Computed values

AlN, O$_\text{N}$ by r2SCAN, between its own band edges => position of the donor transition level below the conduction band edge E$_C$ (r²SCAN alone) 0.32 eV, acceptor ionisation level of the defect measured from the top of the valence band, using only r2SCAN 4.59 eV, maximum defect level depth ΔE from the closer band edge, calculated with r²SCAN alone 0.32 eV